Simulation summary

At the GGA-PBEsol level, Pt<sub>3</sub>SnP in P4mm, tetragonal shows an E<sub>form</sub> of -0.5 eV per atom.
According to r2SCAN with spin-orbit coupling, Hf<sub>2</sub>Ni<sub>3</sub>Bi<sub>3</sub> in Imm2, orthorhombic has a Fermi-surface-averaged spin splitting in r²SCAN of 117 meV.
At the anisotropic Eliashberg theory in PBEsol level, TlCu<sub>2</sub>Se<sub>2</sub> in I4/mmm, tetragonal shows an anisotropic Eliashberg T<sub>c</sub> of 0.0 K.
According to r2SCAN+rVV10, barium squarate (BaC<sub>4</sub>O<sub>4</sub>) in C2/m, monoclinic (remark: without LO-TO splitting) has a top zone-centre optical mode of 1818 cm⁻¹.
At the HSE level, InAlTe<sub>3</sub> in Cc, monoclinic shows a theoretical bandgap of 1.8 eV.
According to r2SCAN+rVV10, CsGeI3 in R3m has an ε(0) of 17.
According to r2SCAN+rVV10, BaTl<sub>2</sub>Se in P4/mmm, tetragonal has a magnetic moment of 0.0 Bohr magnetons per atom.
According to full matrix elements in PBEsol, on HSE06's bands, Rb<sub>2</sub>ScInO<sub>4</sub> in P-3m1, trigonal (carriers: electrons) has a full-matrix-element electron mobility of 60 cm2/V·s.
At the GGA-PBEsol level, HfMoTc<sub>2</sub> in Fm-3m, cubic shows a phonon-limited resistivity along the most conductive direction at 300 K of 13.21 μΩ·cm, an electrical resistivity anisotropy ratio (max/min) of 1.00, a resistivity due to phonon scattering at 77 K, calculated with Ziman's formula of 1.59 μΩ·cm, a temperature coefficient of the phonon-limited resistivity at 300 K of 0.38 % per K, an electron momentum relaxation time at 300 K (Drude model) of 22.5 fs and a ħω_p (PBEsol) of 4.06 eV.
At the r²SCAN level, LaAlSn in Cmcm, orthorhombic shows a theoretical bandgap of 0.0 eV.
According to HSE06+D3, AgHgNO<sub>3</sub> in P-6m2, hexagonal has a volume of 15 Å^3/atom.
At the r²SCAN level, Ra2AuTl in Amm2 shows an E<sub>form</sub> of -0.5 eV per atom.
At the r²SCAN level, ZnSnS<sub>2</sub> in Pbcn, orthorhombic shows a D<sub>calc</sub> of 4.15 g/cc and a cohesive energy per atom of 3.35 eV per atom.
According to phonons alone in r2SCAN, at 300 K, CaMoB<sub>4</sub> in P6/mmm, hexagonal has an electron λ<sub>mfp</sub> (300 K, r2SCAN) of 11.4 nm.
At the r²SCAN level, AgAu<sub>2</sub>Br<sub>3</sub> in Cmme, orthorhombic shows a largest principal effective mass of holes of 0.82 m_e, a VB1–VB2 splitting at the VBM of 0.47 eV, a minimum energy separation to the next conduction band for states near the CBM of 0.88 eV, a smallest energy separation to the next band among states near the valence band maximum of 0.37 eV and an avg. in-plane m<sub>h</sub>* from r2SCAN of 0.50 m_e.
At the r²SCAN level, NaCuSn<sub>4</sub>Te<sub>5</sub> in I-4, tetragonal shows an electron effective mass in the lightest direction of 0.14 m_e, a maximum directional electron effective mass of 0.46 m_e, an electron effective mass for density of states calculations of 1.265 m_e, a CB to CB+1 separation ΔE at the CBM k-point of 0.18 eV, a smallest principal effective mass of holes of 0.116 m_e and a largest principal effective mass of holes of 0.248 m_e.
According to the Bethe-Salpeter equation (on r2SCAN's bands), CsAs<sub>4</sub>O<sub>6</sub>Cl in P6/mmm, hexagonal has a total oscillator strength f<sub>tot</sub> of the first bright exciton of 5.88 per nm³, an energy of the lowest singlet exciton relative to the lowest triplet of 656.8 meV, an oscillator strength of the first bright exciton along its strongest polarization direction of 8.8 per nm³, a BSE binding energy of the lowest singlet exciton of 0.828 eV, an E(first bright exciton) − E(S<sub>1</sub>) of 0.000 meV and an energy spacing from the lowest singlet exciton (S<sub>1</sub>) to the first nondark one of 0.000 meV.
According to r²SCAN, Ac<sub>2</sub>PI in R-3m, rhombohedral has a D<sub>calc</sub> of 7.26 g/cc, a ΔE vs. competing phases of -7 meV/atom, a cohesive energy per atom of 4.49 eV per atom and a N(E<sub>F</sub>) of 0.36 per eV per atom.
According to r2SCAN, quasi-harmonic to first order, NaIn in Fd-3m has a mean linear thermal expansion coefficient at 300 K from r2SCAN of 33.8 ppm/K, an average Grüneisen parameter at 300 K (r2SCAN) of 1.69 and an α<sub>V</sub> B<sub>T</sub> (300 K, r²SCAN) of 2.76 MPa/K.
According to a learned potential, harmonic, on a structure that the potential relaxed and DFT didn't, Ir<sub>2</sub>AlGe<sub>2</sub> in P-3m1, trigonal (element: Ge) has a lowest Γ-point optical phonon frequency from a machine-learned potential (negative if imaginary) of 108 cm⁻¹, a highest Γ-point phonon frequency without LO-TO splitting (machine-learning potential) of 338 cm⁻¹, a lowest vibrational wavenumber among modes that double the unit cell (machine-learned force field, negative when imaginary) of 57 cm⁻¹, a most negative phonon frequency (MLIP, 0 if no imaginary modes) of 0 cm⁻¹, a maximum phonon frequency (machine-learning potential) of 357 cm⁻¹ and a first moment of the normalised phonon DOS from a machine-learned potential of 171 cm⁻¹.
At the r²SCAN level, CaCu<sub>2</sub>As<sub>2</sub> in I4/mmm, tetragonal shows a D<sub>calc</sub> of 5.91 g/cc, a ΔE vs. competing phases of 28 meV/atom, a cohesive energy per atom of 3.68 eV per atom and a N(E<sub>F</sub>) of 0.34 per eV per atom.
At the linear response in PBEsol level, PtSbTe in P2<sub>1</sub>3, cubic shows an electron-phonon coupling parameter λ<sub>el</sub>-ph of 0.54.
According to r2SCAN+rVV10, sodium tetrabromoaluminate (NaAlBr<sub>4</sub>) in P2<sub>1</sub>2<sub>1</sub>2<sub>1</sub>, orthorhombic has a D<sub>calc</sub> of 3.42 g/cc, a ΔE vs. competing phases of -33 meV/atom and a cohesive energy per atom of 3.26 eV per atom.
At the r²SCAN level, Cu<sub>2</sub>Mg(BO<sub>3</sub>)<sub>2</sub> in Pnnm, orthorhombic shows an E<sub>form</sub> of -1.9 eV per atom.